Formula	Space group	Case	Functional	Density of states within about 0.2 eV of the Fermi level [states/eV per atom]	Spin polarisation near the Fermi level [%]	Largest spin moment on one atom [μB]
Fe₃Co₄Ge	P4/mmm, #123	under 4 GPa pressure	DFT-r2SCAN	0.283	7.95	3.143